According to HSE06@PBE, GeO8SiZn4 (space group I-4, tetragonal) (uniaxial strain ∥ [001]: +1.5%) has a computed energy gap of 4.26 eV.
At the DFT-PBEsol level, LiNbO3-type magnesium metastannate shows a volume of 11.2 Å³/atom.
At the DFT-PBE level, hafnium titanium chromium nitride (Hf2TiCrN4) (space group P2/m, monoclinic) (under biaxial strain of +3% in the (100) plane) shows an average DOS within approximately ±0.2 eV of the Fermi level of 0.487 states/eV per atom, a spin polarization near the Fermi level of 1.72 %, a largest local magnetic moment (spin contribution) of 1.817 Bohr magnetons, a strain energy of 27.68 meV per atom and an average in-plane normal stress (+ tensile, − compressive) of 13.72 GPa.
According to PET-OMAD-S (machine-learned potential), C2N3Nb5 (space group R-3m, rhombohedral) has a ΔEf of -0.99 eV per atom.
At the DFT (LDA) level, S2SeSn4Te (space group Pm, monoclinic) shows an effective mass of electrons of 0.25 m₀.
According to HSE03, a 2D slab of tantalum vanadium molybdenum selenide (TaVMo2Se8) has a magnetic moment of 0.17 μB/atom.
At the DFT (LDA) level, ClLi4N (space group R-3m, rhombohedral) (remark: doubtful) shows a hole eff. mass (directional harmonic avg.) of 0.972 m₀.
According to DFT-PBEsol, scandium orthoaluminate (space group R32, rhombohedral) (+1.5% [0001] uniaxial strain, lateral dimensions fixed) has a computed lowest direct bandgap of 4.518 eV.